Simulation summary

formula	case	theory	minimum chlorine–nitrogen separation r_min [Å]	radial force constant of the shortest Cl–N pair [eV/Å²]	minimum chlorine–gallium separation r_min [Å]	radial force constant of the shortest Cl–Ga pair [eV/Å²]	Cl–Ga distance to the 2nd nearest Ga atom [Å]	k_stretch(Cl–Ga) for the 2nd closest Ga atom to Cl [eV/Å²]
gallium nitride (GaN)	Cl interstitial defect (Cl_i), defect charge of +1	DFT-r2SCAN	1.68	20.5	2.19	10.6	2.33	6.3